Q: What does r2SCAN give for HfBeSi [P6_3/mmc]?
A: The formation energy is -0.68 eV per atom.

Task: estimate the r2SCAN+rVV10 result for LiMn3VN4 [P-43m].
Answer: formation energy -0.64 eV per atom

Task: estimate the r2SCAN+U result for CuMnO2 [C2/c].
Answer: formation energy -1.48 eV per atom

Q: What does r2SCAN give for LiYPt2P2 [P-3m1]?
A: The formation energy is -1.09 eV per atom.

Q: What does r2SCAN give for CsBaCo4As4 [Cmmm]?
A: The formation energy is -0.47 eV per atom.

Q: What does r2SCAN give for Rh4CuAl3 [I4/mmm]?
A: The formation energy is -0.91 eV per atom.

Q: What does PBE give for LaTaSiO6 [P1] (without spin polarization)?
A: The formation energy is -3.06 eV per atom.

Q: What does r2SCAN give for Na3LiGe2O6 [P2_1]?
A: The formation energy is -1.98 eV per atom.

Task: estimate the r2SCAN+U+rVV10 result for CsMnF4 [Pbam].
Answer: formation energy -2.98 eV per atom

Q: What does PBE give for NiP [Cmc2_1]?
A: The formation energy is -0.44 eV per atom.

Q: What does r2SCAN give for LaNi3ZnAl [P2/m]?
A: The formation energy is -0.41 eV per atom.

Task: estimate the r2SCANh result for rock-salt BaTe [Fm-3m].
Answer: formation energy -2.19 eV per atom
Experimentally, it has a formation enthalpy of -1.4 eV/atom (298 K).

Task: estimate the PBE result for AgCr2Te4 [Fd-3m].
Answer: formation energy -0.20 eV per atom

Q: What does r2SCAN+rVV10 give for CaIrSi [P4/nmm]?
A: The formation energy is -0.86 eV per atom.

Q: What does r2SCAN+rVV10 give for RbK4As2 [R-3m]?
A: The formation energy is -0.45 eV per atom.

Q: What does r2SCAN give for In3AlTe6 [Pm]?
A: The formation energy is -0.47 eV per atom.

Q: What does r2SCAN+rVV10 give for Tl2TiBr6 [I4/m]?
A: The formation energy is -1.21 eV per atom.

Q: What does r2SCAN+U give for scheelite-type GdVO4?
A: The formation energy is -3.16 eV per atom.

Task: estimate the vdW-DF-cx result for LuHO [P4/nmm].
Answer: formation energy -2.19 eV per atom

Task: estimate the PBE result for B2 CeMg.
Answer: formation energy 0.07 eV per atom
In the lab, it shows a formation enthalpy of -16.1 kJ/mol (cubic, 298 K).

Task: estimate the r2SCAN result for ThNi2B2 [C2/c] (no spin).
Answer: formation energy -0.52 eV per atom

Q: What does PBEsol give for NbFe4Al5 [C2/m]?
A: The formation energy is -0.37 eV per atom.

Task: estimate the PBE+D3 result for Si(NH3)H2I2 [Pmn2_1].
Answer: formation energy -0.30 eV per atom

Task: estimate the PBE result for DyRh3B2 [P6/mmm].
Answer: formation energy -0.72 eV per atom

Q: What does r2SCAN+rVV10 give for K2OsCl4F2 [I4/mmm]?
A: The formation energy is -1.83 eV per atom.

Task: estimate the PBE result for La3Mg [P4/mmm].
Answer: formation energy -0.05 eV per atom

Q: What does r2SCAN give for Hf4N5 [I4/m]?
A: The formation energy is -1.85 eV per atom.

Q: What does HSE06 give for Nb(BO3)(TeO3) [P-1]?
A: The formation energy is -2.05 eV per atom.

Task: estimate the r2SCAN+rVV10 result for LiAsF6·H2O [Imma].
Answer: formation energy -2.21 eV per atom

Q: What does r2SCAN+rVV10 give for NaCaAs [Pnma]?
A: The formation energy is -1.01 eV per atom.

Task: estimate the r2SCAN+U result for Li3Fe2O5 [P-1].
Answer: formation energy -1.88 eV per atom

Task: estimate the PBE result for Ti2B2N [R-3m].
Answer: formation energy -1.31 eV per atom